Simulation summary

Compound	Symmetry	Method	Remark	ΔH_mix relative to CaIn₂Te₄ (I422) and CaIn₂S₄ (I422) [meV per atom]
CaIn2Te2S2	C2	GAM	doubtful: it includes the strain energy of another functional's geometry	11.88
monoclinic CaIn₂Te₃S	No. 5	HSE06	doubtful: the cell and its end members may not have kept one structure	31.21